| compound | space group | method | computed energy band gap [eV] |
|---|---|---|---|
| SnSi3CGe3 | No. 160 | HSE06 | 0.00 |